Computed values

We ran r²SCAN+rVV10 with HSE06 band edges on a substitutional B impurity at the Mg site (B_Mg) in cubic ordered Mg0.75Cd0.25Te [P-43m] (atomically ordered alloy, growth limit most favourable to defect formation, boron and magnesium chemical potentials of 0 and -1.96 eV, respectively, measured from the elements) (remark: not checked against measurements) and found that its formation energy with Fermi level at valence band top (charge +1) is 0.76 eV and its formation energy with Fermi level at valence band top (charge -1) is 5.37 eV.

When a substitutional Br impurity at the Sb site (Br_Sb) in tetragonal ordered AlSb0.5As0.5 [P-4m2] (atomically ordered alloy, growth limit most favourable to defect formation, bromine and antimony chemical potentials of -1.66 and -0.48 eV, respectively, measured from the elements) is calculated with r²SCAN+rVV10 with HSE06 band edges (remark: not checked against measurements), the formation energy with Fermi level at valence band top (charge +2) is 0.42 eV, the formation energy with Fermi level at valence band top (charge +1) is 1.47 eV, the formation energy with Fermi level at valence band top (charge 0) is 2.05 eV and the formation energy with Fermi level in mid gap is 1.76 eV.

When interstitial K in wurtzite InN [P63mc] (with chemical potentials relative to the elements of -1.32 eV for K) is calculated with r²SCAN with HSE06 band edges (remark: an unsure finite-size correction; a lower state may be missing; not checked against measurements), the formation energy with Fermi level at valence band top (charge +1) is 3.77 eV and the formation energy with Fermi level in mid gap is 4.11 eV.

When a substitutional Te impurity at the As site (Te_As) in cubic ordered Ga0.875Al0.125As [F-43m] (ordered alloy, 16e, Ga×4 at 2.46 Å on average, optimal growth conditions for the defect, Δμ_Te = -0.89 eV, Δμ_As = -0.9 eV (elemental reference)) is calculated with r²SCAN with HSE06 band edges + a hydrogenic model with r²SCAN's band mass (remark: not checked against measurements), the formation energy with Fermi level at valence band top (charge 0) is 1.19 eV.